With r2SCAN-L, we obtain for Ge5Si (space group P3m1) (+1.6% uniaxial strain along [0001]) an energy relative to the unstrained structure of -0.004 meV/atom and a uniaxial tensile stress (negative in compression) of 2.066 GPa. With PET-OMat-S (machine-learned potential), we obtain for ilmenite NiTiO$_3$ (+3% [1$\bar{1}$00] uniaxial strain) (remark: not the ground state) an energy relative to the unstrained structure of 6.231 meV/atom and a uniaxial tensile stress (negative in compression) of 6.492 GPa.